Calculated properties

1. B2Rh5Sc2Ti(110) in P4/mbm, B termination above 2 Rh (out of ScRh2) and 2 Ti: r2SCAN meta-GGA work function 4.67 eV
2. Au2MgScZn2(10-10) in P-3m1, AuZn termination above ScMg: r2SCAN meta-GGA work function 4.41 eV
3. NiSi3Sr(001) in I4mm, Sr termination above Si: r2SCAN meta-GGA work function 2.17 eV
4. Al3FeGe2La3(11-20) in P-62m, 2 Al termination above FeGe2: r2SCAN meta-GGA work function 4.30 eV
5. AlOSc3(110) in Pm-3m, 2 Sc termination above ScAlO: r2SCAN meta-GGA work function 3.01 eV
6. PtAsP in P213, (210) surface, ending in P over half a plane of Pt, As, As and As: r2SCAN meta-GGA work function 5.13 eV
7. YRh3O6 in Cmmm, (001) surface, ending in Rh2O2 over YRhO4: r2SCAN meta-GGA work function 4.13 eV
8. Ba2YCu2CoO7 in Pmmm, (001) surface, ending in Cu over 2 O: r2SCAN meta-GGA work function 5.59 eV
9. chromium diantimonide(010) in Pnnm, a half-occupied layer of Cr termination above Sb: r2SCAN meta-GGA work function 4.44 eV
10. Al3Ga2O8(110) in C2/m, O termination above O and Ga: r2SCAN meta-GGA work function 6.76 eV
11. TeTi5(001) in Cmmm, 3 Ti termination above Ti2Te: r2SCAN meta-GGA work function 4.06 eV
12. Fe2Ni(001) in Cmcm, Fe2Ni termination above Fe2Ni: r2SCAN meta-GGA work function 4.55 eV
13. NiP3W2(001) in C2/m, P termination above P and W: r2SCAN meta-GGA work function 5.07 eV
14. Y3AlN in Pm-3m, (110) surface, ending in half a plane of Y over YAlN: r2SCAN meta-GGA work function 2.63 eV
15. Au2Ga2Sn(10-11) in P6_3/mmc, Au termination above Ga: r2SCAN meta-GGA work function 4.39 eV
16. Ir3La2Sb4(100) in Pnma, Ir termination above Sb and 2 La: r2SCAN meta-GGA work function 3.99 eV
17. Mn3Co4Ge in I4/mmm, (101) surface, ending in half a plane of Co over Ge: r2SCAN meta-GGA work function 4.49 eV
18. Al3NiRh4(101) in P4/mmm, a half-occupied layer of Rh termination above 2 Al: r2SCAN meta-GGA work function 4.60 eV
19. A15 AuTa3(100), Ta2Au termination above Ta: r2SCAN meta-GGA work function 4.72 eV
20. Gd2Zn6Ge3 in P-62m, (10-10) surface, ending in Ge over Gd: r2SCAN meta-GGA work function 3.73 eV
21. HgSeSn(0001) in P3m1, a half-occupied layer of Hg termination above Sn: r²SCAN+rVV10 work function 3.37 eV
22. B2 RuTi(100), Ru termination above Ti: r2SCAN meta-GGA work function 3.84 eV
23. half-Heusler MgNiSb(100) in F-43m, a half-occupied layer of Ni termination above MgSb: r2SCAN meta-GGA work function 4.05 eV
24. LaNi2Sn2(101) in I4/mmm, Ni termination above Sn: r2SCAN meta-GGA work function 4.59 eV
25. Al2Ba3SiSn(101) in Imm2, Ba termination above Si: r2SCAN meta-GGA work function 2.06 eV
26. WC-type zirconium monotelluride(10-10), Te termination above Zr: r2SCAN meta-GGA work function 4.49 eV
27. CrSn2(011) in Fddd, Sn termination above Cr: r2SCAN meta-GGA work function 4.23 eV
28. Cu4InSc(111) in F-43m, In termination above Cu: r2SCAN meta-GGA work function 4.80 eV
29. Ba2Bi in I4/mmm, (001) surface, ending in Ba over Bi: r²SCAN+rVV10 work function 1.74 eV
30. FeNi3(10-11) in P6_3/mmc, 2 Ni termination above FeNi: r2SCAN meta-GGA work function 4.46 eV
31. C3OZr4(110) in Cmmm, a half-occupied layer of CO termination above 2 Zr: r2SCAN meta-GGA work function 4.65 eV
32. Bi3O7Ti(111) in C222_1, Ti termination above O: r2SCAN meta-GGA work function 5.31 eV